Simulation summary

At the r2SCAN molecular dynamics level, the recoil ejection of Cu from the surface of initially bare Cu(100), then modified (added Cl: 3.9 per nm²) (kick along the outward normal to the Cu atom, which has 8 Cu-Cu and 1 Cu-Cl bonds to the surface and lies 1.69 Å below the highest atom, 1.01 nm² cell at 0 K, one trajectory after a recoil of 5.417 eV) shows a peak restoring force on Cu of 2.16 eV/Å, a displacement of Cu along the outward surface normal at the maximum restoring force of 1.01 angstrom, an ejection angle from the surface normal as the Cu clears the surface of 35 °, a tangential kinetic energy of the copper atom as it breaks free of the surface of 0.12 eV, a substrate kinetic energy as the copper atom escapes from the surface of 0.42 eV and a maximum atomic displacement in the slab as the Cu atom clears the surface of 0.49 angstrom.